compound; symmetry; method; result
Al3CdSb4; I-42m, #121; DFT (r2SCAN); "ρ 4.63 g/cc; E_compound − E_competing phases 72 meV per atom; cohesive energy Ec 2.90 eV atom⁻¹; electronic density of states at the Fermi level N(EF) 0.50 per eV per atom"
As3S3Tm4; P4mm, #99; DFT (r2SCAN); "ρ 7.78 g/cc; E_compound − E_competing phases 68 meV per atom; electronic density of states at the Fermi level N(EF) 0.13 per eV per atom"
FMo2; P-3m1, #164; DFT (r2SCAN); "ρ 8.82 g/cc; E_compound − E_competing phases 751 meV per atom; electronic density of states at the Fermi level N(EF) 0.94 per eV per atom"
B5Nb5Ni2; Cmcm, #63; DFT (r2SCAN); "ρ 7.88 g/cc; E_compound − E_competing phases 23 meV per atom; cohesive energy Ec 6.75 eV atom⁻¹; electronic density of states at the Fermi level N(EF) 0.43 per eV per atom"